With r2SCAN+rVV10, we obtain for Cs4HfS4 in I-42m an energy of formation of -1.61 eV/atom. Calculations on Pb in Im-3m with DFT (r2SCAN) yield a wavelength (dip in reflectance) of 530 nm and a reflectance (dip in reflectance) of 64 %. With r2SCAN+U+rVV10, we obtain for MoO(HSO4)(SO4) in P21/c an elastic constant (C11) of 47.8 GPa, an elastic constant (C12) of 22.2 GPa, an elastic constant (C13) of 20.0 GPa, an elastic constant (C22) of 116 GPa, an elastic constant (C23) of 54.6 GPa and an elastic constant (C33) of 74.6 GPa. With DFT (r2SCAN), we obtain for BaInSn4 in Immm a states at the Fermi level of 0.34 per eV per atom. Calculations on Cs2HfIBr5 in I4mm with r2SCAN+rVV10 yield an energy of formation of -1.84 eV/atom. Calculations on HfBe2 in P6/mmm with DFT (r2SCAN) yield an interband ε2 (0.5 eV) of 13, an interband ε2 (0.75 eV) of 12, an interband ε2 (1 eV) of 21, an interband ε2 (1.25 eV) of 32, an interband ε2 (1.5 eV) of 24 and an interband ε2 (2 eV) of 12. Calculations on LaRhAuGe2 in P4/nmm with DFT (r2SCAN) yield a shear modulus of 40.1 GPa, a Young's modulus of 108 GPa, a Poisson ratio of 0.35, a density of 9.80 g/cm³, a hydrostatic bulk modulus of 121 GPa and a universal anisotropy index of 1.0. With DFT (r2SCAN), we obtain for Hf2TiRh3 in Immm a unscreened plasma energy of free electrons of 3.60 eV, a least unscreened plasma energy over polarisations of 2.50 eV, a sunlight absorbed by an opaque piece of 45 %, a daylight through a 10 nm film of 21 % and a mean interband ε2 from 800 to 2500 nm of 34. With r2SCAN+rVV10, we obtain for C7H12N4O5 in P21 a hole mass (at 20° from [10−1]) of 17 m_e, a hole mass (along b) of 26 m_e and a hole mass (at 7° from [101]) of 31 m_e. Calculations on TiTaVO6 in P42nm with r2SCAN+U yield a mean Bader basin volume (Ti) of 6.8 Å³, a mean Bader basin volume (Ta) of 8.9 Å³, a mean Bader basin volume (V) of 7.9 Å³ and a mean Bader basin volume (O) of 12.4 Å³. Calculations on Cs3GdP2S8 in P21 with r2SCAN+rVV10 yield an other spins edge below the valence band top of 0.03 eV and an other spins edge above the conduction band bottom of 0.21 eV. With DFT (r2SCAN), we obtain for ZnMo2O7 in P21 a field gradient Vzz (Zn) of 6.41 ×10²¹ V/m², a field gradient's asymmetry (Zn) of 0.94, a quadrupole coupling size (Zn) of 18.9 MHz and a highest NQR line (Zn) of 5.05 MHz. Calculations on PtAgAu4 in Cmmm with DFT (r2SCAN) yield an electrons per atom (filled shells, Pt 5d) of 9.3, a band centre from the Fermi level (filled shells, Pt 5d) of -2.34 eV, an electrons per atom (filled shells, Ag 4d) of 9.8, a band centre from the Fermi level (filled shells, Ag 4d) of -4.40 eV, an electrons per atom (filled shells, Au 5d) of 9.8 and a band centre from the Fermi level (filled shells, Au 5d) of -4.17 eV. Calculations on Y2MoMnSi2C in Cm with DFT (r2SCAN) yield a shear modulus of 71.6 GPa, a Young's modulus of 179 GPa, a Poisson ratio of 0.25, a density of 5.55 g/cm³, a hydrostatic bulk modulus of 117 GPa and a universal anisotropy index of 0.67. With r2SCAN+rVV10, we obtain for GdBr3·6H2O in P2/c a volume of 12.0 Å³/atom. Calculations on BaCaMgZn in F-43m with DFT (r2SCAN) yield a colour CIELAB (L*) of 81, a colour CIELAB (a*) of -2, a colour CIELAB (b*) of 6 and a colour CIELAB (C*) of 7. With DFT (r2SCAN), we obtain for LaAg3In2 in Cmmm an energy of formation of -0.34 eV/atom. Calculations on Sr2Pt2Al in C2/c with DFT (r2SCAN) yield a volume of 23.8 Å³/atom. Calculations on Zr5Ge2Sb in I4/mcm with DFT (r2SCAN) yield an electrons per atom (filled shells, Sb 5s) of 1.4, a band centre from the Fermi level (filled shells, Sb 5s) of -10.10 eV, an electrons per atom (filled shells, Sb 5p) of 3.6 and a band centre from the Fermi level (filled shells, Sb 5p) of -3.50 eV. Calculations on La5BiS4 in C2/m with r2SCAN+rVV10 yield a plasma frequency of 3.58 eV, a rms Fermi velocity of 4.99 ×10⁵ m/s, a resistivity times mean free path of 19.9 ×10⁻¹⁶ Ω m², a lowest plasma frequency of 3.24 eV, a highest plasma frequency of 3.76 eV and a resistivity times mean free path along best axis of 18.3 ×10⁻¹⁶ Ω m². Calculations on Ta3Ga in Cmcm with DFT (r2SCAN) yield an interband ε2 (3 eV) of 18 and an interband ε2 (5 eV) of 13. Calculations on CrVO3 in P1 with hybrid DFT (HSE06) yield a sizes of the largest moments within atomic spheres (Cr) of 2.44 μB and a sizes of the largest moments within atomic spheres (V) of 1.51 μB. Calculations on Cr2C in P-3m1 with DFT (r2SCAN) yield a nearest neighbours (Cr–C) of 1.97 Å. With DFT (r2SCAN), we obtain for MnCu3 in Pmmn a states at the Fermi level of 0.34 per eV per atom.